Calculated properties

formula, space group, case, functional, remark, result
Z phase (TaCrN), -, "(110) surface plane, 8.5 Å thick layer", PBEsol, -, electronic DOS in a window of about ±0.2 eV centered on the Fermi energy 0.429 states/eV per atom
Pd3Ag2Sn, Cmmm, "(010) surface, 12.3 Å film", MGGAC, -, electronic DOS in a window of about ±0.2 eV centered on the Fermi energy 0.256 states/eV per atom
V6Au, R-3, -, HSE06, -, electronic DOS in a window of about ±0.2 eV centered on the Fermi energy 0.618 states/eV per atom
In5AsSb4, R-3m, "(11-20) surface, 6.3 Å film", rev-vdW-DF2, doubtful, electronic DOS in a window of about ±0.2 eV centered on the Fermi energy 0.413 states/eV per atom
NbS2, R3m, -, r2SCAN+D3(BJ), -, electronic DOS in a window of about ±0.2 eV centered on the Fermi energy 0.646 states/eV per atom
IrNiSn4(101) slab, "P4/mmm, No. 123", 10.9 Å thick layer, BEEF-vdW, -, electronic DOS in a window of about ±0.2 eV centered on the Fermi energy 0.348 states/eV per atom
MgTa4Rh5, P4/mmm, "(110) surface, 8.2 Å film", MS-PBEl, -, electronic DOS in a window of about ±0.2 eV centered on the Fermi energy 0.962 states/eV per atom
Ti4AuIn3(110) slab, "P4/mmm, No. 123", 10.4 Å thick layer, HISS, -, electronic DOS in a window of about ±0.2 eV centered on the Fermi energy 0.622 states/eV per atom
IrRh3, Pmmm, -, PBEsol, -, electronic DOS in a window of about ±0.2 eV centered on the Fermi energy 1.191 states/eV per atom; mean carrier speed at the Fermi energy 4.433 10⁵ m/s
Zr2TaSe6, R-3, -, r2SCAN+rVV10+SOC, "doubtful: the average over energy may be far from the value at the Fermi level itself, and can even change the other way", electronic DOS in a window of about ±0.2 eV centered on the Fermi energy 0.400 states/eV per atom
VPd2Cu, P4/mmm, "(110) surface, 3.8 Å film", LDA, -, electronic DOS in a window of about ±0.2 eV centered on the Fermi energy 0.892 states/eV per atom; spin polarization near the Fermi level 15.97 %; maximum local spin moment 1.770 Bohr magnetons
Zr3Au2Zn4(001) slab, "C2/m, No. 12", 7.0 Å thick layer, r2SCAN+SOC, -, electronic DOS in a window of about ±0.2 eV centered on the Fermi energy 0.630 states/eV per atom
Co4Pt3Pd2Ni, "P4/mmm, No. 123", -, PBEsol, -, electronic DOS in a window of about ±0.2 eV centered on the Fermi energy 1.108 states/eV per atom; spin polarization near the Fermi level -63.41 %; modulus of rigidity (Hill average) 114.8 GPa; Hill-averaged Young's modulus 296.1 GPa; elastic stiffness c11 436.5 GPa; elastic stiffness c12 108.5 GPa
Zr4NiGa(100) slab, "I422, No. 97", 13.3 Å thick layer, r2SCAN+rVV10, -, electronic DOS in a window of about ±0.2 eV centered on the Fermi energy 1.145 states/eV per atom
Sc5Co4Cu(110) slab, "P4/mmm, No. 123", 8.7 Å thick layer, HISS, -, electronic DOS in a window of about ±0.2 eV centered on the Fermi energy 0.474 states/eV per atom
Sn4Bi2P, R-3m, "(10-11) surface, 11.0 Å film", PBEsol, -, electronic DOS in a window of about ±0.2 eV centered on the Fermi energy 0.465 states/eV per atom